Computed values

DFT-PBEsol predicts that Ta$_2$O$_5$ (Pbam) (-2% biaxial strain in the (001) plane) has a strain energy E$_s$ of 3.939 meV per atom and an avg. in-plane stress (+ = tension) of -1.539 GPa. r2SCAN+D3(BJ) gives ScB$_7$N$_8$ (Cm) a mean distance d$_{avg}$ of the 3 nearest atoms from the Sc site of 1.993 Å.